Computed values

HSE06 gives Sc2ZrS5 in C2/m, #12 a calculated E_g (direct) of 2.15 eV.